Calculated properties

tetragonal Al5Mn8Ti3 (I4/mmm) by r2SCAN meta-GGA -> ρ_calc 5.24 g/cm^3, energy of cohesion 3.94 eV/atom, density of states at the Fermi level 0.502 per eV per atom